interstitial C at the NiAl(110)/Si-terminated 3C-SiC(111) interface, areal solute density 1/1.16 nm⁻², commensurate 10:14 surface cells, θ = 10.9°, ε(SiC) = 1.4%, -0.6% | r2SCAN (remark: this method missed its lab check; an idealized interface, with no sites tried inside the SiC) | Rice-Wang change in the work of separation per solute atom (negative if embrittling) (solute on the NiAl fracture surface) 0.15 eV | change in the work of separation per area (solute on the NiAl fracture surface) 0.02 J/m²
oxygen incorporated interstitially at the coincidence phase boundary between (111)-oriented Al3Sc and N-terminated, (111)-oriented TiN, areal solute density 1/0.87 nm⁻², commensurate 1:4 surface cells, θ = 0°, ε(TiN) = -3.4%, -3.4% | r2SCAN (remark: this method missed its lab check; an idealized interface, with no sites tried inside the TiN; the fracture surfaces are metastable; the conductor would break within itself first) | Rice-Wang change in the work of separation per solute atom (negative if embrittling) (solute on the TiN fracture surface) 3.86 eV | change in the work of separation per area (solute on the TiN fracture surface) 0.71 J/m²
Rh (fcc) sigma-3 (111)[1-10] symmetric tilt grain boundary containing Ti, 1 solute atom per 0.75 nm² | RPBE (remark: only its sign in r2SCAN was checked against measurements) | Rice-Wang change in the work of separation per solute atom (negative if embrittling) (solute at its most stable site on either fracture surface) -0.31 eV
interstitial F at the metastable form of the coincidence interface of C54 TiSi2(001) with N-terminated wurtzite AlN(000-1), a single solute atom per 0.79 nm², 4:9 in-plane cell ratio, misoriented by 0.1°, AlN strained 2.5%/1.9%, shortest axis taken as a and longest as c | RPBE (remark: the same calculation in r2SCAN missed its lab check; an idealized interface, with no sites tried inside the AlN; the clean interface may be only metastable; a lower, rearranged form on a fracture surface isn't counted; the conductor would break within itself first; includes a transfer of charge that parted faces wouldn't have) | Rice-Wang change in the work of separation per solute atom (negative if embrittling) (solute on the AlN fracture surface) 1.09 eV
H at the (11-22)[1-100] symmetric tilt grain boundary of hcp Ru, 1 solute atom per 0.95 nm² | r2SCAN (remark: only its sign was checked against measurements; the host has moments that may be an artifact) | Rice-Wang change in the work of separation per solute atom (negative if embrittling) (solute at its most stable site on either fracture surface) -0.91 eV | change in the work of separation per area (solute at its most stable site on either fracture surface) -0.15 J/m²
substitutional S on Si sites at the (101) twin boundary of MnP-type NiSi, 1 solute atom per 1.01 nm² | r2SCAN (remark: not checked against measurements; the fracture surfaces are metastable) | Rice-Wang change in the work of separation per solute atom (negative if embrittling) (solute at its most stable site on either fracture surface) -2.32 eV | change in the work of separation per area (solute at its most stable site on either fracture surface) -0.37 J/m² | free-surface segregation energy from a substitutional site in bulk NiSi (negative if bound) (solute at its most stable site on either fracture surface) -2.64 eV
interstitial F at the coincidence interface of Si-terminated CoSi2(111) with N-terminated WC-type TaN(0001), one solute atom per 0.86 nm², matched at 7:12 surface cells, rotated by 10.9°, TaN strained by -2.2% and -2.2% | RPBE (remark: the same calculation in r2SCAN missed its lab check; an idealized interface, with no sites tried inside the TaN; a lower structure may exist; the clean interface may be only metastable; the fracture surfaces are metastable; the conductor would break within itself first) | Rice-Wang change in the work of separation per solute atom (negative if embrittling) (solute on the CoSi2 fracture surface) -1.38 eV
Ir (fcc) sigma-3 (111)[1-10] symmetric tilt grain boundary containing C, 1 solute atom per 0.77 nm² | PBEsol (remark: only its sign in r2SCAN was checked against measurements) | Rice-Wang change in the work of separation per solute atom (negative if embrittling) (solute left where the cleavage finds it) -0.67 eV
Cl impurity in the bcc-Mo Σ3(110) twist GB, 1 solute atom per 0.84 nm² | PBEsol (remark: only its sign in r2SCAN was checked against measurements) | Rice-Wang change in the work of separation per solute atom (negative if embrittling) (solute at its most stable site on either fracture surface) -5.20 eV
Pt at the Cu(111)/TiN(111) coincidence interface with N-terminated TiN, areal solute density 1/0.66 nm⁻², commensurate 4:3 surface cells, θ = 30°, ε(TiN) = -2.4%, -2.4% | PBEsol (remark: the same calculation in r2SCAN missed its lab check; an idealized interface, with no sites tried inside the TiN) | Rice-Wang change in the work of separation per solute atom (negative if embrittling) (solute on the Cu fracture surface) -0.11 eV
interstitial N at the coincidence interface of Al-terminated θ-CuAl2(001) with TiN(001), areal solute density 1/0.72 nm⁻², commensurate 1:4 surface cells, θ = 0°, ε(TiN) = 0.3%, 0.3% | r2SCAN (remark: this method missed its lab check; an idealized interface, with no sites tried inside the TiN) | Rice-Wang change in the work of separation per solute atom (negative if embrittling) (solute on the CuAl2 fracture surface) -0.11 eV | change in the work of separation per area (solute on the CuAl2 fracture surface) -0.02 J/m²
H interstitial at the coincidence-lattice interface between tetragonal MoSi2(110) and Si-terminated 3C-SiC(111), areal solute density 1/0.71 nm⁻², commensurate 4:9 surface cells, θ = 0.1°, ε(SiC) = -2%, -2.3% | PBEsol (remark: the same calculation in r2SCAN missed its lab check; an idealized interface, with no sites tried inside the SiC; includes a transfer of charge that parted faces wouldn't have) | Rice-Wang change in the work of separation per solute atom (negative if embrittling) (solute on the SiC fracture surface) -1.38 eV
Ti impurity at the Sigma 11 (113) symmetric tilt boundary about [1-10] in fcc Cu, 1 solute atom per 0.85 nm² | RPBE (remark: only its sign in r2SCAN was checked against measurements) | Rice-Wang change in the work of separation per solute atom (negative if embrittling) (solute left where the cleavage finds it) 0.76 eV
interstitial oxygen at the commensurate Ti(0001)/Al3Sc(111) interface, one solute atom per 0.87 nm², with Ti strained -1.6% and -1.6% to fit a 1:4 surface-cell match at 0° rotation | r2SCAN (remark: this method missed its lab check; an idealized interface, with no sites tried inside the Ti; the conductor would break within itself first) | Rice-Wang change in the work of separation per solute atom (negative if embrittling) (solute on the Al3Sc fracture surface) -0.10 eV | change in the work of separation per area (solute on the Al3Sc fracture surface) -0.02 J/m²
interstitial H at the coincidence interface of Si-terminated CoSi2(111) with N-terminated wurtzite AlN(000-1), areal solute density 1/1.10 nm⁻², commensurate 9:13 surface cells, θ = 13.9°, ε(AlN) = 0.7%, 0.7% | r2SCAN (remark: this method missed its lab check; an idealized interface, with no sites tried inside the AlN; the conductor would break within itself first) | Rice-Wang change in the work of separation per solute atom (negative if embrittling) (solute on the CoSi2 fracture surface) -0.21 eV | change in the work of separation per area (solute on the CoSi2 fracture surface) -0.03 J/m²
Ti-for-Sc substitution at the Σ3 (112)[1-10] STGB of L1_2 Al3Sc, 1 solute atom per 1.64 nm² | r2SCAN (remark: not checked against measurements; the host has moments that may be an artifact; the cut leaves faces that lie above the crystal's plain ones) | Rice-Wang change in the work of separation per solute atom (negative if embrittling) (solute at its most stable site on either fracture surface) 0.11 eV | change in the work of separation per area (solute at its most stable site on either fracture surface) 0.01 J/m² | free-surface segregation energy from a substitutional site in bulk Al3Sc (negative if bound) (solute at its most stable site on either fracture surface) -0.33 eV
Sn substituting for Ni at the Σ3 (112)[1-10] symmetric tilt grain boundary in NiAl with the CsCl structure, 1 solute atom per 0.80 nm² | r2SCAN (remark: not checked against measurements) | Rice-Wang change in the work of separation per solute atom (negative if embrittling) (solute at its most stable site on either fracture surface) -3.76 eV | change in the work of separation per area (solute at its most stable site on either fracture surface) -0.75 J/m² | free-surface segregation energy from a substitutional site in bulk NiAl (negative if bound) (solute at its most stable site on either fracture surface) -4.52 eV
interstitial carbon at the commensurate Ru(0001)/NiAl(110) interface, one solute atom per 0.93 nm², with Ru strained -0.2% and -2.2% to fit a 8:15 surface-cell match at 30° rotation | RPBE (remark: the same calculation in r2SCAN missed its lab check; an idealized interface, with no sites tried inside the Ru; the conductor would break within itself first) | Rice-Wang change in the work of separation per solute atom (negative if embrittling) (solute on the NiAl fracture surface) 0.37 eV
Ru segregant at the coincidence interface between Rh(111) and β-Si3N4(0001), areal solute density 1/1.56 nm⁻², commensurate 25:3 surface cells, θ = 30°, ε(Si3N4) = 2%, 2% | PBEsol (remark: the same calculation in r2SCAN missed its lab check; an idealized interface, with no sites tried inside the Si3N4; includes a transfer of charge that parted faces wouldn't have) | Rice-Wang change in the work of separation per solute atom (negative if embrittling) (solute on the Si3N4 fracture surface) 2.69 eV
interstitial O at the Σ3 (112)[1-10] symmetric tilt grain boundary in fluorite CoSi2, 1 solute atom per 1.04 nm² | PBEsol (remark: not checked against measurements; the fracture surfaces are metastable) | Rice-Wang change in the work of separation per solute atom (negative if embrittling) (solute at its most stable site on either fracture surface) -1.19 eV
Cl on the Si site at the (101) twin boundary in C54 TiSi2, one solute atom per 0.80 nm², Miller indices for the setting with short a, intermediate b and long c | RPBE (remark: not checked against measurements) | Rice-Wang change in the work of separation per solute atom (negative if embrittling) (solute at its most stable site on either fracture surface) -3.70 eV
Cl at the Cu(111)/N-terminated wurtzite AlN(000-1) coincidence interface, areal solute density 1/0.72 nm⁻², commensurate 13:9 surface cells, θ = 13.9°, ε(AlN) = -2.2%, -2.2% | PBEsol (remark: the same calculation in r2SCAN missed its lab check; an idealized interface, with no sites tried inside the AlN; the fracture surfaces are metastable; the conductor would break within itself first) | Rice-Wang change in the work of separation per solute atom (negative if embrittling) (solute on the Cu fracture surface) -2.47 eV
interstitial carbon at the (112)/[1-10] symmetric tilt boundary in WSi2 (C11b structure), 1 solute atom per 0.82 nm² | RPBE (remark: not checked against measurements) | Rice-Wang change in the work of separation per solute atom (negative if embrittling) (solute at its most stable site on either fracture surface) -0.99 eV
B at the coincidence heterointerface of Rh(111) on Si-terminated 3C-SiC(111), areal solute density 1/0.75 nm⁻², commensurate 4:3 surface cells, θ = 30°, ε(SiC) = 0.7%, 0.7% | RPBE (remark: the same calculation in r2SCAN missed its lab check; an idealized interface, with no sites tried inside the SiC; a lower, rearranged form isn't counted; the conductor would break within itself first; includes a transfer of charge that parted faces wouldn't have) | Rice-Wang change in the work of separation per solute atom (negative if embrittling) (solute on the SiC fracture surface) -0.10 eV